DFT results

| formula | symmetry | case | method | lowest ω_opt(Γ) (< 0 if imaginary) [cm^-1] |
|---|---|---|---|---|
| Sc2InN3 | I4/mmm | -2.25% uniaxial strain along [001] | DFT (PBEsol) | 132.0 |
| In2PAs | P-4m2 | - | GFN1-xTB (tight binding) | 33.21 |
| As2SeTe2 | - | 2D sheet | DFT (PBEsol) | 53.82 |
| rocksalt ZrN | Fm-3m | -0.75% biaxial strain in the (001) plane | DFT (PBE) | 469.4 |